AgBC4PN3 in R3m, -1.2% uniaxial strain along [11-20]
functional: r2SCAN+D3(BJ)
remark: doubtful
electron effective mass m*: 3.35 m₀

SrCaTi<sub>2</sub>N<sub>4</sub> in No. 99
functional: r2SCAN-L
remark: doubtful
electron effective mass m*: 0.31 m₀

BaMgPH in No. 129
functional: DFT-PBEsol
electron effective mass m*: 0.64 m₀

BiSe<sub>2</sub> (bismuth diselenide) in No. 2, at 1 GPa
functional: r2SCAN+D3(BJ)
electron effective mass m*: 0.16 m₀

Mg2SnZnO4 in P2/m, at 8 GPa
functional: TM
remark: doubtful: the gap is so narrow that the bands may be inverted
electron effective mass m*: 0.41 m₀

Rb<sub>2</sub>Cu<sub>2</sub>TiS<sub>4</sub> in No. 132, +1% biaxial (001) strain at constant perpendicular cell length
functional: DFT-PBEsol
electron effective mass m*: 0.87 m₀

LaOH in No. 216
functional: PBEsol+U+SOC
electron effective mass m*: 0.88 m₀

SrCu2Se2 in C2/c
functional: DFT-PBEsol
electron effective mass m*: 0.36 m₀

Co<sub>4</sub>Sb<sub>4</sub>SeS<sub>3</sub> in No. 146, constrained to the Ir<sub>4</sub>Sb<sub>4</sub>SeS<sub>3</sub> lattice
functional: DFT (r2SCAN)
electron effective mass m*: 3.02 m₀

In<sub>4</sub>GaScSb<sub>6</sub> in No. 25
functional: vdW-DF
remark: doubtful: the gap is so narrow that the bands may be inverted
electron effective mass m*: 0.04 m₀

HgTl2PbBr4 in C2/m, -0.5% biaxial strain in the (100) plane
functional: MVS
electron effective mass m*: 0.34 m₀

W<sub>3</sub>Se<sub>2</sub>Te<sub>4</sub> in No. 156, uniaxially strained by +1.6% along [1-100]
functional: r2SCAN+rVV10
electron effective mass m*: 0.43 m₀